First-principles data

vacuum-separated Hf0.5Zr0.5O2 (110) slab containing 8 cation layers and constructed from the monoclinic structure (space group P21/c), alternating Hf and Zr planes, 5 H2O adsorbed per 38 Å² cell on each surface
functional: PBEsol on r2SCAN+rVV10 geometries
remark: not checked against measurements
energy relative to the bulk monoclinic (P21/c) phase and free H2O at 0 K: -282.3 meV per cation
energy of the crystal that it was cut from relative to the bulk monoclinic (P21/c) phase: 0.1 meV per cation

vacuum-separated ZrO2 (001) slab containing 6 cation layers and constructed from the monoclinic structure (space group P21/c), after adsorption of 2 H2O per 27 Å² on each of the two surfaces
functional: HSE06 on r2SCAN+rVV10 geometries
remark: not checked against measurements
energy relative to the bulk monoclinic (P21/c) phase and free H2O at 0 K: 5.9 meV per cation